Simulation summary

r²SCAN ΔSCF on HSE06 geometries predicts that a Si atom (bonded to 3 O at 1.60 to 1.66 Å and 1 N at 1.78 Å; 2.4 Å from the defect's centre; 1.1 Å into the amorphous SiO2 from the interface at the N face (000-1) of GaN) at an O vacancy (charge +2; 1.3 Å into the amorphous SiO2 from the interface at the N face (000-1) of GaN) in a stack of SiO2 on polar-face GaN (remark: atoms' shifts narrowly missed their lab check; one small model of the interface; includes a wider rearrangement of the stack; the frozen core made Si's shifts 12% too large in test molecules) has an EB − ⟨EB⟩ for Si 2p (average taken inside the amorphous SiO2 without the defect) of 0.94 eV.

r²SCAN ΔSCF on HSE06 geometries gives a Si atom (bonded to 3 Si at 2.36 Å and 1 Ge at 2.40 Å; 4.1 Å from the defect's centre; 7.6 Å into the Si0.75Ge0.25 from the interface) at interstitial H (charge +1; 8.2 Å into the Si0.75Ge0.25 from the interface) in a stack of commensurate Si on Si0.75Ge0.25(001) (remark: atoms' shifts narrowly missed their lab check; one small model of the interface; the frozen core made Si's shifts 12% too large in test molecules) a Si 2p BE shift (reference: mean line position inside defect-free Si0.75Ge0.25) of 0.28 eV.

r²SCAN ΔSCF on HSE06 geometries gives a Si atom (bonded to 3 O at 1.63 to 1.66 Å and 1 Si at 2.56 Å; 1.4 Å from the defect's centre; 3.2 Å into the amorphous SiO2 from the interface) at an O vacancy (charge 0; 2.2 Å into the amorphous SiO2 from the interface) in a stack of SiO2/Si0.75Ge0.25(001) strained to Si (remark: atoms' shifts narrowly missed their lab check; one small model of the interface; the alloy is an ordered stand-in; the frozen core made Si's shifts 12% too large in test molecules; includes this model's interface dipole) a Si 2p BE shift (reference: mean line position inside defect-free Si0.75Ge0.25) of 3.76 eV.

HSE06 ΔSCF gives a Si atom (bonded to 4 Si at 2.34 to 2.56 Å; 2.1 Å from the defect's centre; 6.3 Å into the Si from the interface) at a Si vacancy (charge -2; 7.7 Å into the Si from the interface) in a stack of SiO2 on Si(001) under 1.5% biaxial compression (remark: atoms' shifts narrowly missed their lab check; one small model of the interface; the frozen core made Si's shifts 12% too large in test molecules) a change in the same atom's Si 2p binding energy on introducing the defect of -0.99 eV.

PBEsol ΔSCF on HSE06 geometries predicts that an added Si atom (bonded to 3 N at 1.70 to 1.71 Å; 1.4 Å into the GaN from the interface at the Ga face (0001) of GaN) at a Ga dangling bond (backed by three N) with Si in place of the Ga (charge +2; 1.4 Å into the GaN from the interface at the Ga face (0001) of GaN) in a stack of Al2SiO5 on GaN(0001) (remark: atoms' shifts narrowly missed their lab check; one small model of the interface; the frozen core made Si's shifts 12% too large in test molecules; includes this model's interface dipole) has an EB − ⟨EB⟩ for Si 2p (average taken inside the amorphous Al2SiO5 without the defect) of 1.02 eV, an initial-state part of ΔEB(Si 2p) w.r.t. the mean EB of interior sites in amorphous Al2SiO5 with the defect absent of 2.18 eV and a total minus initial-state Si 2p BE shift, both measured from the mean line inside the amorphous Al2SiO5 with the defect absent of -1.16 eV.

HSE06 ΔSCF gives a Si atom (bonded to 4 C at 1.78 to 1.93 Å; 2.3 Å from the defect's centre; 4.4 Å into the 4H-SiC from the interface at the Si face (0001) of 4H-SiC) at a Si vacancy (charge -2; 5.8 Å into the 4H-SiC from the interface at the Si face (0001) of 4H-SiC) in a stack of SiO2 on the (0001) and (000-1) surfaces of 4H-SiC (remark: atoms' shifts narrowly missed their lab check; one small model of the interface; the frozen core made Si's shifts 12% too large in test molecules) a change in the same atom's Si 2p binding energy on introducing the defect of 0.01 eV.

PBEsol ΔSCF on HSE06 geometries predicts that a Si atom (bonded to 1 O at 1.59 Å and 3 Si at 2.35 to 2.36 Å; bonded to the added O; 0.9 Å into the Si from the interface) at a Si dangling bond (backed by three Si, a model of the Pb1 centre) with added O (charge -1; 0.2 Å into the Si from the interface) in a stack of Si4O5N2 on (001)-oriented Si (remark: atoms' shifts narrowly missed their lab check; one small model of the interface; the frozen core made Si's shifts 12% too large in test molecules) has a change in the same atom's Si 2p binding energy on introducing the defect of 0.11 eV, an initial-state Si 2p binding energy shift relative to the same atom in the defect-free structure of -0.03 eV and a final-state relaxation contribution to the Si 2p BE shift vs. the same atom with no defect of 0.14 eV.

HSE06 ΔSCF gives a Si atom (bonded to 1 H at 1.49 Å and 3 O at 1.62 to 1.64 Å; bonded to the added H; 1.5 Å into the amorphous HfO2 from the SiO2/HfO2 interface nearest the channel's upper face) at an O vacancy with added H (charge +1; at the SiO2/HfO2 interface nearest the channel's upper face) in a stack of Si(001)-supported HfO2/SiO2 containing La dopants (remark: atoms' shifts narrowly missed their lab check; one small model of the interface; includes a wider rearrangement of the stack; atoms move off their sites; the frozen core made Si's shifts 12% too large in test molecules; includes this model's interface dipole) a ΔEB(Si 2p) referenced to the mean EB inside the Si without the defect of 2.79 eV.